{"formula": "tetragonal ordered Cd0.5Hg0.5Se", "sg": "P-4m2", "xc": "r2SCAN+D3(BJ)", "shear modulus (Hill average) [GPa]": 13.99, "Young's modulus (Hill average) [GPa]": 38.60, "elastic constant C11 [GPa]": 77.55, "elastic constant C12 [GPa]": 34.77, "elastic constant C13 [GPa]": 48.14}
{"formula": "orthorhombic Ni3VSi8", "sg": "Cmmm", "xc": "PET-OMat-S (machine-learned potential)", "shear modulus (Hill average) [GPa]": 37.19, "Young's modulus (Hill average) [GPa]": 102.2}